DFT results

We ran PBE0-D3(BJ)//ωB97X-D3(BJ) on the gas-phase dissociative ionization e⁻ + SiH3(tBu) → SiH2(tBu) + H⁺ + 2 e⁻ (remark: not checked against measurements) and found that its thermodynamic threshold (T = 0 K) is 17.36 eV. We ran r²SCAN ΔSCF on r²SCAN+rVV10 geometries on a Zr atom (in Cl3Zr; bonded to 3 Cl, and to 3 O of the surface) of the adsorbed product of the step O-H* + ZrCl4 → O-ZrCl3* + HCl on α-Al2O3 (0001) (hydroxylated, bridging OH: 15.3 nm⁻²) (adsorbed at a surface density of 0.73 × 10¹⁴ per cm²) (remark: its lab check passed, but had no case like this; its calibration, in a metal, may not carry over; the product may have lower forms; less sure for a transition metal in a compound) and found that its BE(Zr 3d5/2) relative to E_vac of the surface prior to adsorption (single-line experimental calibration) is 186.30 eV. When P occupying Cu sites at the (211) twin boundary of θ-CuAl2 (substitutional at a Cu site 2.8 Å from the GB plane, one solute per 0.74 nm²) is calculated with r²SCAN (remark: not checked against measurements), the segregation energy E_seg (zero: solute substituting in bulk CuAl2, negative: bound) is 0.32 eV. We ran rev-vdW-DF2 on an ordered monolayer of the phosphonic acid C10H6F17O3P (R-PO(OH)2 → RPO3H* + H*, R = 1H,1H,2H,2H-perfluorodecyl, H* on a surface anion) on bare (001)-oriented monoclinic WO3 surface (coverage 3.69 molecules nm⁻², 2 per surface cell) (remark: this kind of calculation missed its lab check; protons moved, so the layer isn't quite the equation's product) and found that its height of the monolayer's topmost atom above that of the uncoated surface, excluding hydrogen atoms is 14.9 Å. When Ti_i in rhombohedral YOF (using elemental reference phases for the atomic chemical potentials) is calculated with r²SCAN with HSE06 band edges (remark: a lower state may be missing; not checked against measurements), the E_form (E_F at midgap) is 1.04 eV and the stable charge state q at midgap E_F is 2 e. When an O atom (bonded to 2 In and 1 Ga at 1.90 to 2.12 Å) in am-InGaZnO4 (quenched, defect-free, sample ID 4) is calculated with LAK on r²SCAN geometries (remark: such values missed their lab check; a learned potential made the glass), the ¹⁷O quadrupolar coupling constant C_Q is 4.89 MHz. When V_Si in tetragonal LaSi2 (I4_1/amd) is calculated with r²SCAN + transition-state theory with r²SCAN vibrations (remark: this method missed its lab check on diffusion in compounds), the log10 of the defect diffusivity in the basal plane in cm²/s at 300 °C is -7.3. We ran r²SCAN+rVV10//rev-vdW-DF2 on SiCl3N(CH3)2 adsorbed on the Si-terminated (112) surface of tetragonal MoSi2 (remark: the same calculation in rev-vdW-DF2 missed its lab check) and found that its E_ads (negative if bound) is -1.04 eV and its formation energy, gas references CH4, NH3, SiH4, HCl and H2 is -2.05 eV. We ran CCSD(T)//ωB97X-D3(BJ) on the electron-induced heterolysis V(SH)2 → V(SH)⁺ + SH⁻ in the gas phase (remark: not checked against measurements) and found that its thermodynamic threshold (T = 0 K) is 8.31 eV. We ran r²SCAN+rVV10 on a Hf atom (in Cl3HHfInO2; bonded to O and 3 Cl, and to O of the surface) of the adsorbed product of the step In-O-H* + HfCl4 → In-O-HfCl3* + HCl (earlier: InMe3 binds at O-H and loses Me as CH4, then H2O replaces the grafted group's Me with OH, releasing CH4 (twice)) on SiO2(101) (α-cristobalite, single SiOH: 4.9 nm⁻²) (adsorbed at a surface density of 0.61 × 10¹⁴ per cm²) (remark: the product may have lower forms) and found that its d_Hf-O is 1.85 Å, its d_min(Hf–Cl) is 2.33 Å, its length of the longest hafnium–chlorine bond is 2.52 Å, its Hf–O bond length to the surface is 2.27 Å and its Δz above the uppermost heavy atom of the adsorbate-free surface is 1.8 Å. We ran scalar-relativistic r²SCAN on an isolated neutral B–Bi atom pair (lowest-energy spin-unrestricted solution found) and found that its ⟨S²⟩ value at R = 1.1 Å is 0.00, its ⟨S²⟩ value at R = 1.2 Å is 0.00, its ⟨S²⟩ value at R = 1.3 Å is 0.00, its ⟨S²⟩ value at R = 1.4 Å is 0.00, its ⟨S²⟩ value at R = 1.5 Å is 0.00 and its ⟨S²⟩ value at R = 1.6 Å is 0.00. We ran PBEsol on Al substituting for Sc at the coincidence interface of Al3Sc(111) with O-terminated α-quartz SiO2(0001) (one antisite atom per 0.87 nm², matched at 3:4 surface cells, rotated by 30°, SiO2 strained by 1.7% and 1.7%) (remark: the same calculation in r2SCAN missed its lab check; an idealized interface, with no sites tried inside the SiO2; the partner has distorted; a lower structure may exist; the conductor would break within itself first; the fracture surfaces are metastable; the bare oxygen-rich face may have a lower form) and found that its per-antisite change in the ideal work of separation (Rice–Wang), Al3Sc fracture surface, negative if embrittling is -0.64 eV. When the elementary step SiCl2N(C(CH3)(NCH3))(CH3)* → SiCl2* + Me-amd* on the silicon-terminated (111) surface of NiSi2 (Me-amd: N,N'-dimethylacetamidinate) is calculated with RPBE//rev-vdW-DF2, the E_TS − E_IS, with the adsorbed reactant as initial state is 0.95 eV. We ran transition-state theory on r²SCAN-D4//PBE0-D3(BJ) on the gas-phase reaction TiBr4 + H2O → TiBr3(OH) + HBr (remark: not checked against measurements; the barrier from the reactants' complex may be much higher) and found that its decadic logarithm of the rate per molecule (s⁻¹) at T = 200 °C with 100 Pa of the co-reactant is -0.4, its decadic logarithm of the rate per molecule (s⁻¹) at T = 300 °C with 100 Pa of the co-reactant is 0.4 and its decadic logarithm of the rate per molecule (s⁻¹) at T = 400 °C with 100 Pa of the co-reactant is 0.9. We ran r²SCAN ΔSCF on HSE06 geometries on an O atom (bonded to 2 Si at 1.61 to 1.63 Å with an angle of 166°; 1.6 Å from the defect's centre; 0.4 Å into the amorphous SiO2 from the interface) at a Si dangling bond (backed by two Si and one O) (charge 0; spin moment 1 μB; 0.8 Å into the Si0.75Ge0.25 from the interface) in a stack of film of SiO2 on (001) Si0.75Ge0.25 fully strained to Si (remark: atoms' shifts narrowly missed their lab check; one small model of the interface; the alloy is an ordered stand-in; the mean of any spin-split line) and found that its O 1s binding energy shift relative to the average inside the defect-free amorphous SiO2 is -1.06 eV. When cubic CoSi2 (Fm-3m) (CaF2-type, uniaxial tensile stress along [100] superimposed on a fixed hydrostatic pressure of 8 GPa, other stresses relaxed, stress and strain measured from the pressurized state) is calculated with r²SCAN (remark: run without spin, though a magnetic state lies lower at the highest stress; past the first instability in r2SCAN), the separation of the neighboring silicon atoms pulled apart most under tensile loading to 30% strain is 3.411 Å, the separation of the neighboring silicon atoms pulled apart most under tensile loading to 32.5% strain is 3.476 Å, the separation of the neighboring silicon atoms pulled apart most under tensile loading to 35% strain is 3.542 Å, the separation of the neighboring silicon atoms pulled apart most under tensile loading to 37.5% strain is 3.608 Å, the separation of the neighboring silicon atoms pulled apart most under tensile loading to 40% strain is 3.673 Å and the separation of the neighboring silicon atoms pulled apart most under tensile loading to 42.5% strain is 3.739 Å.